Calculated properties

Formula; Symmetry; Method; Static dielectric constant
ScInO₃; R3c, rhombohedral; GGA-PBEsol; 16.5